crystal, space group, theory, remark, energy of mixing from Fe3Pt and Cu3Pt in the Pm-3m structure [meV/atom]
FeCu2Pt, P4/mmm, BEEF-vdW, doubtful: the cell and its end members may not have kept one structure, 83.25